Simulation summary

| Crystal | Space group | Case | Method | Remark | Result |
|---|---|---|---|---|---|
| orthorhombic ScNiB4 (scandium nickel boride) | #55 | - | DFT-r2SCAN | - | density 4.66 g/cm³; decomposition energy (negative if stable) -29 meV per atom; cohesive energy (E_coh) 6.18 eV per atom; electronic DOS g(EF) 0.30 per eV per atom |
| monoclinic Cu2Cd5InS8 (copper cadmium indium sulfide) | #3 | - | DFT-r2SCAN | the magnetic order is undecided | magnetization M 0.0 μB/atom |
| Li2Pd2In | P-3m1 | - | r²SCAN+rVV10 | - | incompressibility 57 GPa |
| La15Pt7Ge9 | P21/m | - | DFT-r2SCAN | the magnetic order is undecided | largest local moment 0.30 μB; spontaneous magnetization 0.02 T; magnitude of the spin polarization at the Fermi level 4 %; energy advantage of parallel spin alignment over the best alternative arrangement -9 meV per magnetic atom |
| cubic Zn4Be12Se15 (zinc beryllium selenide) | #217 | - | r²SCAN+rVV10 | - | density 4.69 g/cm³; decomposition energy (negative if stable) 45 meV per atom; cohesive energy (E_coh) 3.87 eV per atom |
| triclinic Ti4N5 (titanium nitride) | #2 | (001) face | DFT-r2SCAN | - | surface formation energy 1.3 J/m^2 |
| LaB3O6 | R-3c | - | r²SCAN+rVV10 | - | magnetization M 0.0 μB/atom |
| tetragonal NaSc9N9 (sodium scandium nitride) | #123 | - | DFT-r2SCAN | - | density 3.94 g/cm³; decomposition energy (negative if stable) 77 meV per atom; cohesive energy (E_coh) 6.22 eV per atom; electronic DOS g(EF) 0.07 per eV per atom |
| monoclinic Rb2ThO3 (rubidium thorium oxide) | #12 | - | r²SCAN+rVV10 | - | weighted surface energy of the Wulff shape 0.63 J/m^2; surface area fraction of the dominant form on the equilibrium crystal shape 49 %; flatness of the Wulff construction 1.13; elongation of the crystal's equilibrium form 1.01; equilibrium crystal shape (ECS) sphericity Ψ 0.88; nanoparticle formation energy (size 5 nm) -2.689 eV per atom |
| rhombohedral Ag4GaTa3O12 (silver gallium tantalum oxide) | #148 | (3-1-21) face | DFT-r2SCAN | - | surface formation energy 1.0 J/m^2 |
| hexagonal Mg2CoNi3 intermetallic | #194 | - | DFT-r2SCAN | - | density 6.08 g/cm³; decomposition energy (negative if stable) 13 meV per atom; cohesive energy (E_coh) 3.79 eV per atom; electronic DOS g(EF) 0.68 per eV per atom |
| orthorhombic B3 Cl1 S4 | #36 | - | DFT-r2SCAN | - | density 1.61 g/cm³; decomposition energy (negative if stable) -6 meV per atom; cohesive energy (E_coh) 4.57 eV per atom |
| monoclinic Cd4Ta2O9 (cadmium tantalum oxide) | #14 | - | DFT-HSE06 | - | computed Eg^dir 3.88 eV; computed SOC-corrected band gap 3.81 eV |
| tetragonal Fe2 Hf1 Ru2 Si2 Zr1 (100) surface | #115 | no spin | DFT-r2SCAN | may be polar | surface formation energy 2.4 J/m^2 |
| triclinic Cu1 Hf1 Li1 Nd3 O28 S4 Te4 | #1 | - | r²SCAN+U | - | average volume per atom 14 Å³/atom |
| tetragonal Ca5Ni4V6O24 (calcium nickel vanadium oxide) | #98 | - | r²SCAN+U+rVV10 | - | average volume per atom 12 Å³/atom |